DFT results

* monoclinic zirconia in P2₁/c, vacancy on the oxygen sublattice adjacent to a strontium atom occupying a zirconium lattice site, charge +1, spin 1/2, on the O site with 3 Zr at a mean 2.09 Å, about C1 symmetry, nucleus: Zr with 7 O at 2.03 to 2.26 Å, 2.17 Å from the atom with the most spin: r²SCAN on HSE06 geometries (remark: this charge is never the stable one; the isotropic part lacks core polarization; in a test radical the isotropic part was over 25% off the all-electron value) Zr-91 spin-dipolar hyperfine constant A_dip (A∥ = A_iso + 2A_dip) -2.70 MHz
* bare Pt(111) facet, reaction Pt(MeCp)Me3 → C9H15Pt* + H* (dissociative adsorption), surface supercell of 1.07 nm²: r²SCAN+rVV10 (remark: its electronic state is in doubt) zero-point correction to E_TS, with the separated reactants as the zero of energy -0.16 eV, zero-point vibrational energy (ZPVE) correction to the reaction energy of the product relative to the separated reactants -0.17 eV
* one Ca atom on suspended single-layer 1T-HfS₂ with a closest-spaced pair of V_S, one per face, at the relaxed adatom position: r²SCAN+rVV10 (remark: this method missed its lab check) distance from the sheet's mid-plane 2.74 Å
* YAG garnet, iron atom occupying an aluminum lattice site, at the 24d position, 4 × O at ⟨d⟩ = 1.77 Å: r²SCAN with HSE06 band edges (remark: less sure for a partly filled d or f shell; a charge may not be stable; the carriers may be the host's own; the host's gap may be too narrow; this method missed its lab check) double acceptor level (−/2−) above E_v 5.97 eV, double acceptor level (−/2−) below E_c 0.28 eV
* ZnSe (zinc selenide) in F4̄3m, (111)[11̄0] shear loading, all other σ_ij = 0: r²SCAN strain energy at 21% shear strain 66.1 meV/atom, strain energy at 24.5% shear strain 87.5 meV/atom, strain energy at 28% shear strain 110.8 meV/atom, strain energy at 31.5% shear strain 135.6 meV/atom, strain energy at 35% shear strain 161.5 meV/atom, strain energy at 38.5% shear strain 187.8 meV/atom
* amorphous In-Ga-Zn oxide (In:Ga:Zn = 3:2:1), Ga atom (bonded to 3 O and 1 H; to 4 O without the defect; 1.79 Å from the defect) at an O vacancy holding one H (charge +1; as H on metal; the missing O was bonded to 2 In and 2 Ga; nearest metals Ga at 1.8 Å, Ga at 2.1 Å, In at 2.5 Å, In at 2.6 Å and In at 3.6 Å): HSE06 on r²SCAN geometries (remark: such values missed their lab check; a learned potential made the glass) nuclear quadrupole coupling constant C_Q of ⁷¹Ga -38.3 MHz
* Ru(0001) with no preadsorbed species, band of the antisymmetric Mo-F stretch of F bonded to Mo and Ru (mixed with the Ru-F stretch of F bonded to Mo and Ru; skeletal bend at Mo bonded to five F and three Ru; the lower in wavenumber of 2 such; one mode per cell) at the reacting site after the step MoF6 → MoF5* + F*, simulation cell of 1.0 nm²: GGA-PBEsol (remark: such values missed their lab check in r2SCAN+rVV10; the product may have lower forms) harmonic frequency 332 1/cm
* glassy Ga₂O₃, O atom (bonded to 3 Ga; 2.55 Å from the defect) at interstitial H (charge +1; as a hydroxyl; nearest metals Ga at 2.5 Å, Ga at 2.5 Å, Ga at 2.6 Å, Ga at 2.8 Å and Ga at 2.8 Å): HSE06 on r²SCAN geometries (remark: such values missed their lab check; a learned potential made the glass) oxygen-17 quadrupolar coupling C_Q 5.21 MHz